Computed values

Crystal & Space group & Case & Functional & Remark & Result \\
\hline
CrCo$_2$(001) & Cmcm & 5.9 Å thick film & DFT-r2SCAN & doubtful & calculated electronic band gap 0.0 eV \\
La$_6$RuIr$_2$Rh & R3 & $\mathrm{Hf_{La}}$ defect (site 2 of 2), on 1 of 18 sublattice sites & DFT-r2SCAN & - & substitution energy E$_{sub}$ 0.5 eV \\
SiSbSe$_3$ & R-3 & - & rev-vdW-DF2 & - & mean atomic volume 26 A^3/atom \\
Hg3Zn2Se2Te3 & Cm & - & HSEsol & - & calculated minimum direct band gap 0.348 eV \\
CaO$_2$ (calcium peroxide) & Immm & - & DFT-PBEsol & - & B$_0$ 99 GPa \\
TiSn$_3$S$_8$ & P3m1 & $\mathrm{N_{S}}$ defect (site 6 of 8), on 1 of 24 sublattice sites & r2SCAN+D3(BJ) & - & net spin magnetic moment per cell 1 μB; largest atomic spin magnetic moment 0.742 μB \\
Ag$_2$CuAl$_2$ & R-3m & neutral $\mathrm{Al_{Ag}}$ defect, relative to the pure elements, supercell of 35 atoms & DFT-HSE06 & doubtful: it includes the strain energy of another functional's geometry & formation enthalpy -0.2 eV \\
BeNaAgSnSe$_4$ & I-4 & - & DFT-HSE06 & - & calculated electronic band gap 1.1 eV \\
SnSi$_{10}$C & Pm & neutral $\mathrm{V_{C}}$ defect, supercell of 48 atoms & DFT-HSE06 & - & calculated highest occupied to lowest unoccupied eigenvalue gap 0.091 eV; largest atomic spin magnetic moment 0.001 μB \\
BaCo$_2$O$_3$ & P2/m & - & HISS & - & largest atomic spin magnetic moment 0.928 μB \\
In$_6$NAs$_5$ & P3m1 & - & DFT-r2SCAN & - & lattice constant a 4.199 Å; c 20.61 Å \\
BiSb$_2$Te$_4$ & R-3m & sheet, thickness 1 layer & r2SCAN+D3(BJ) & doubtful: differences from other cells or methods may come from unequal k-meshes, smearings or other settings & energy of cleavage 0.4 J m-2 \\